Simulation summary

SrNb2V2O11 (Cm), O monovacancy (v_O), site 4b at 0.47 0.26 0.74 by DD-RSH-CAM (remark: further charges may be stable; By its imaginary polar vibration the perfect crystal would distort at 0 K, and these numbers are for the undistorted form) -> trap depth E_c − E_t (2+/+) 1.76 eV
stibiocolumbite (NbSbO4), W-on-Nb substitution (W_Nb) by r2SCAN with HSE06 band edges (remark: further charges may be stable) -> trap depth E_c − E_t (+/0) 0.69 eV
orthorhombic barium titanate, Cl-on-O substitution (Cl_O), site 4e at 0.5 0.24 0.27 by r2SCAN with HSE06 band edges (remark: further charges may be stable; By its imaginary polar vibration the perfect crystal would distort at 0 K, and these numbers are for the undistorted form) -> trap depth E_c − E_t (+/0) 0.27 eV
Na2Li(NH2)3 (P4_2/m), vanadium-on-Li substitution by r2SCAN with HSE06 band edges (remark: further charges may be stable) -> trap depth E_c − E_t (+/0) 0.18 eV
ordered LiTa0.125Nb0.875O3 (R3), O monovacancy (V_O), site 9b at 0.02 0.67 0.22 by r2SCAN with HSE06 band edges (remark: further charges may be stable) -> trap depth E_c − E_t (2+/+) 0.88 eV
scheelite calcium tungstate, Ca self-interstitial (Ca_i) by r2SCAN with HSE06 band edges (remark: further charges may be stable) -> trap depth E_c − E_t (+/0) 1.01 eV
lithium triniobate (Cmcm), F-on-O substitution (F_O), site 4c at 0 0.92 0.25 by r2SCAN with HSE06 band edges (remark: further charges may be stable) -> trap depth E_c − E_t (+/0) 0.18 eV
SbO2F (Cc), S-on-F substitution (S_F) by DD-RSH-CAM (remark: further charges may be stable) -> trap depth E_c − E_t (+/0) 1.08 eV
YSi3N5 (P2_12_12_1), Zr-on-Y substitution (Zr_Y) by r2SCAN with HSE06 band edges -> trap depth E_c − E_t (2−/3−) 0.51 eV
alpha-PbO2-type tin dioxide, O self-interstitial (O_i) by r2SCAN with HSE06 band edges -> trap depth E_c − E_t (+/0) 1.67 eV
RbTiO(PO4) (Pna21), Nb on Ti's site, site 4a at 0.13 0.5 0.57 by DD-RSH-CAM (remark: further charges may be stable) -> trap depth E_c − E_t (+/0) 1.94 eV
Y4Hf3O12 (P-1), Hf self-interstitial (Hf_i) by r2SCAN with HSE06 band edges (remark: further charges may be stable) -> trap depth E_c − E_t (+/0) 1.14 eV
alpha-tin monoxide, N-on-O substitution (N_O) by HSE06 -> trap depth E_c − E_t (0/−) 0.23 eV
Sr2CaWO6 (P21/c), O vacancy, site 4e at 0.27 0.73 0.45 by DD-RSH-CAM (remark: further charges may be stable) -> trap depth E_c − E_t (+/0) 1.13 eV
magnesite (magnesium carbonate), Sc-on-Mg substitution (Sc_Mg) by r2SCAN with HSE06 band edges -> trap depth E_c − E_t (2−/3−) 0.06 eV
Mg2AsN3 (Cmc21), Mo on As's site by r2SCAN with HSE06 band edges -> trap depth E_c − E_t (0/−) 0.19 eV
corundum-type indium oxide, C-on-O substitution (C_O) by r2SCAN with HSE06 band edges -> trap depth E_c − E_t (3+/2+) 0.17 eV, trap level E_t − E_v (2+/−) 2.60 eV, trap depth E_c − E_t (2+/−) 0.14 eV
barium indium niobate (Fm-3m), La-on-Ba substitution (La_Ba) by r2SCAN with HSE06 band edges (remark: further charges may be stable) -> trap depth E_c − E_t (+/0) 0.73 eV
wurtzite-derived Mg2SbN3, W-on-Sb substitution (W_Sb) by r2SCAN with HSE06 band edges (remark: further charges may be stable) -> trap depth E_c − E_t (+/0) 0.10 eV
NaBa3TaO6 (R-3c), Ba on the Na site (Ba_Na) by HSE06 -> trap depth E_c − E_t (0/−) 0.32 eV
Cu2HgO4 (I4_1/a), Cu on the Hg site (Cu_Hg) by r2SCAN with HSE06 band edges -> trap depth E_c − E_t (0/−) 0.12 eV
brannerite-type cadmium metavanadate, Mo-on-vanadium substitution (Mo_V) by r2SCAN with HSE06 band edges (remark: further charges may be stable) -> trap depth E_c − E_t (+/0) 0.69 eV
Be2TeSe (I-42d), interstitial Be by r2SCAN with HSE06 band edges -> trap depth E_c − E_t (0/−) 0.18 eV
CdSnF6 (R-3), Nb-on-Sn substitution (Nb_Sn) by r2SCAN with HSE06 band edges (remark: further charges may be stable) -> trap depth E_c − E_t (+/0) 0.65 eV
Sr6TiO8 (Fm-3m), Co-on-Ti substitution (Co_Ti) by r2SCAN with HSE06 band edges (remark: further charges may be stable) -> trap depth E_c − E_t (2−/3−) 0.25 eV
BeCN2 (I-4m2), O-on-N substitution (O_N) by r2SCAN with HSE06 band edges -> trap depth E_c − E_t (−/2−) 0.50 eV, trap depth E_c − E_t (2−/3−) 0.01 eV
layered perovskite Ca3Ti2O7, Nb-on-Ti substitution (Nb_Ti) by DD-RSH-CAM (remark: further charges may be stable) -> trap depth E_c − E_t (+/0) 0.43 eV
double perovskite barium magnesium tungstate (Fm-3m), O monovacancy (V_O) by HSE06 (remark: further charges may be stable) -> trap depth E_c − E_t (+/0) 0.60 eV
silver metaphosphate (P2_1/c), Eu-on-Ag substitution (Eu_Ag) by r2SCAN with HSE06 band edges (remark: further charges may be stable) -> trap depth E_c − E_t (+/0) 0.13 eV
Cd2OSe (I-42d), Co on Cd's site by r2SCAN with HSE06 band edges -> trap depth E_c − E_t (+/0) 0.17 eV
gallium niobate (C2/m), Cl-on-O substitution (Cl_O), site 4i at 0.14 0 0.02 by r2SCAN with HSE06 band edges -> trap depth E_c − E_t (+/0) 0.95 eV
TiSi2O6 (C2/c), O monovacancy (V_O), site 8f at 0.14 0.49 0.96 by DD-RSH-CAM -> trap depth E_c − E_t (+/0) 1.12 eV